crystal, space group, method, energy of formation [eV per atom]
monoclinic HfZr2GeO8, P2/m, PBEsol, -3.1